Calculated properties

PBEsol+DMFT gives TiSi2C3 (Cmc21, #36) a largest paramagnetic-state d-shell local moment at long times of 0.049 Bohr magnetons and a largest instantaneous d-shell magnetic moment of 1.447 Bohr magnetons.